1. KMnScTe3 (Cmcm, #63): r²SCAN+rVV10 electron effective mass along c 0.88 m₀, effective mass of electrons along the crystallographic a axis 1.4 m₀, b-axis electron effective mass 19 m₀
2. Ag2PdPt3S8 (P2/m, #10): r²SCAN electron effective mass at 12° from [101] 0.25 m₀, b-axis electron effective mass 0.45 m₀, electron effective mass at 7° from [10−1] 0.89 m₀
3. K4PdAs2S8 (P-1): r²SCAN+rVV10 effective electron mass at 10° to the a* axis 0.72 m₀, electron m* at 10° relative to the c axis 3.4 m₀, conduction-band effective mass 6° off the ac-plane normal 5.3 m₀
4. C5H12GaN (P21/c, #14): r²SCAN+rVV10 b-axis electron effective mass 0.68 m₀, electron m* at 9° relative to the c axis 3.9 m₀, effective electron mass at 9° to the a* axis 15 m₀
5. Na2TcH9 (P-62m, #189): r²SCAN me* in the ab plane 3.5 m₀, electron effective mass along c 2.2 m₀
6. Sc(NH3)2Cl3 (P-1, #2): r²SCAN+rVV10 me* (5° from [100]) 2.3 m₀, conduction-band effective mass 16° off the ac-plane normal 7.6 m₀
7. Na4SrGe2Se6 (C2, #5): r²SCAN+rVV10 effective electron mass at 2° to the a* axis 0.58 m₀, b-axis electron effective mass 0.60 m₀, electron m* at 2° relative to the c axis 1.3 m₀
8. CaNp2Cl8 (C2/m): r²SCAN+rVV10 b-axis electron effective mass 15 m₀
9. Fe3(BO3)2 (Pnnm): r²SCAN+U b-axis electron effective mass 0.76 m₀, effective mass of electrons along the crystallographic a axis 2.0 m₀, electron effective mass along c 2.0 m₀
10. ZnBeTe2 (Pmn21, #31): r²SCAN+rVV10 b-axis electron effective mass 0.25 m₀, effective mass of electrons along the crystallographic a axis 0.56 m₀, electron effective mass along c 2.5 m₀
11. KLiCdO2 (C2/m): r²SCAN electron effective mass at 3° from [10−1] 0.38 m₀, b-axis electron effective mass 0.40 m₀, electron effective mass at 16° from [101] 0.52 m₀
12. InGaAsP (R3m, #160): r²SCAN+rVV10 me* in the ab plane 0.065 m₀, electron effective mass along c 0.12 m₀
13. BeVF4 (Cmcm, #63): r²SCAN+U electron effective mass along c 2.2 m₀, effective mass of electrons along the crystallographic a axis 2.3 m₀, b-axis electron effective mass 5.1 m₀
14. Ba2MnInS5 (Cmc21, #36): r²SCAN+rVV10 electron effective mass along c 1.5 m₀, effective mass of electrons along the crystallographic a axis 2.5 m₀, b-axis electron effective mass 5.4 m₀
15. C16H14S2 (P-1, #2): r²SCAN+rVV10 effective mass of electrons along the crystallographic a axis 0.46 m₀, effective mass of electrons at an angle of 2° to the crystallographic b axis 5.9 m₀
16. CdZn2(BO3)2 (P1, #1): r²SCAN electron effective mass at 17° from [1−1−1] 0.41 m₀, me* perpendicular to that axis 0.42 m₀
17. Pa(SO4)2F (P-3m1, #164): r²SCAN me* in the ab plane 7.2 m₀, electron effective mass along c 3.4 m₀
18. SOBr2 (Pca21, #29): r²SCAN+rVV10 b-axis electron effective mass 4.5 m₀, effective mass of electrons along the crystallographic a axis 5.2 m₀, electron effective mass along c 5.8 m₀
19. Zr(HPO3)2 (zirconium phosphite) (P-3m1, #164): r²SCAN+rVV10 me* in the ab plane 0.86 m₀, electron effective mass along c 4.0 m₀
20. Li2GeAt4 (C2/m, #12): r²SCAN+rVV10 b-axis electron effective mass 0.13 m₀, me* (6° from [100]) 0.28 m₀, conduction-band effective mass at 6° from the normal to the (001) plane 0.62 m₀
21. BaSr3S4 (P4/mmm, #123): r²SCAN+rVV10 me* in the ab plane 0.35 m₀, electron effective mass along c 1.1 m₀
22. CaPtGeO6 (P-31c): r²SCAN me* in the ab plane 5.4 m₀
23. Na2ZrMo3O12 (C2/c, #15): r²SCAN electron effective mass along c 2.2 m₀, electron effective mass perpendicular to the bc plane 9.2 m₀, b-axis electron effective mass 20 m₀
24. C9H12CuN4O6 (P-1, #2): r²SCAN+rVV10 electron effective mass at 2° from [011] 44 m₀
25. RbYSi2O6 (C2/c, #15): r²SCAN effective electron mass at 9° to the a* axis 0.55 m₀, b-axis electron effective mass 0.56 m₀, electron m* at 9° relative to the c axis 0.58 m₀
26. Rb2TiMoN4 (I-4): r²SCAN me* in the ab plane 0.56 m₀, electron effective mass along c 0.79 m₀
27. orthorhombic antiperovskite Ca3SiO (Pnma, #62): r²SCAN b-axis electron effective mass 0.15 m₀, effective mass of electrons along the crystallographic a axis 0.15 m₀, electron effective mass along c 0.16 m₀
28. RhSi3P3 (P21, #4): r²SCAN b-axis electron effective mass 0.30 m₀, effective electron mass at 28° to the a* axis 0.91 m₀, electron effective mass at 3° from [10−1] 1.8 m₀
29. Dy2ZrS5 (Pnma): r²SCAN b-axis electron effective mass 0.49 m₀, electron effective mass along c 1.0 m₀, effective mass of electrons along the crystallographic a axis 1.5 m₀
30. YBiO3 (C2/c, #15): r²SCAN electron effective mass at 10° from [10−1] 0.49 m₀, b-axis electron effective mass 0.77 m₀, electron effective mass at 9° from [101] 0.99 m₀
31. Li3Ni4O8 (C2/m, #12): r²SCAN+U b-axis electron effective mass 1.6 m₀, electron effective mass at 13° from [10−1] 3.3 m₀, electron effective mass at 23° from [101] 6.9 m₀
32. ErMn2O5 (Pbam, #55): r²SCAN+U electron effective mass along c 1.7 m₀, b-axis electron effective mass 17 m₀, effective mass of electrons along the crystallographic a axis 27 m₀